Simulation summary

Q: What does r2SCAN meta-GGA give for SrPtO$_{3}$ in Imma?
A: The lattice parameter along the a axis is 5.504 angstrom, the lattice parameter b is 7.897 angstrom, the lattice constant c is 5.760 angstrom, the density ρ is 8.775 g/cm^3 and the average nearest-neighbor distance ⟨d$_{NN}$⟩ is 2.110 angstrom.

Task: estimate the HSE06 hybrid DFT result for orthorhombic CsPbBr3 in Pnma (+0.8% uniaxial strain along [010]).
Answer: calculated band gap 3.7 eV

Q: What does AM05 give for SrMg4 in I4/m (remark: doubtful: it includes the strain energy of another functional's geometry)?
A: The formation energy from the elements is 0.0 eV per atom.

Q: What does MACE-MPA-0 (machine-learned potential) give for Hf$_{2}$V$_{3}$Pt in R$\bar{3}$m?
A: The G$_{Hill}$ is 52.01 GPa, the Young's modulus E in the Hill approximation is 141.7 GPa, the C$_{11}$ is 226.6 GPa, the C$_{12}$ is 137.1 GPa, the C$_{13}$ is 138.2 GPa and the C$_{33}$ is 263.4 GPa.

Q: What does r2SCAN meta-GGA give for Na2CdI4 in I-42m?
A: The formation energy from the elements is -1.2 eV per atom.

Q: What does PET-OMAD-S (machine-learned potential) give for Ta2NbMo3 in R-3m?
A: The V/N is 17 Å³/atom.

Task: estimate the MS2 result for Zr$_{2}$RuPd in Fm$\bar{3}$m.
Answer: V/N 18 Å³/atom

Task: estimate the MS0 result for TiSi$_{4}$C$_{5}$ in I$\bar{4}$ (remark: doubtful).
Answer: hole effective mass m$_{h}$* harmonically averaged over directions 1.244 m0

Task: estimate the DFT (PBEsol) result for Cu3Au-type Ni$_{3}$Sn (+3% biaxial strain in the (001) plane, other dimensions held).
Answer: frequency of the lowest Γ-point optical mode (negative values denote imaginary frequencies) 122.6 1/cm

Task: estimate the rVV10 result for Ti$_{2}$TaAl in Fm$\bar{3}$m.
Answer: calculated band gap 0.0 eV

Q: What does DFT (PBEsol) give for ThSi2-type YSi2 in I41/amd (+3% biaxial strain in the (110) plane, other dimensions held) (remark: without LO-TO splitting)?
A: The highest Γ-point phonon frequency is 397 1/cm.

Q: What does DFT-LDA give for RbRhTe$_{2}$ in P$\bar{3}$m1 (on the lattice of KRhTe2)?
A: The calculated band gap is 0.5 eV.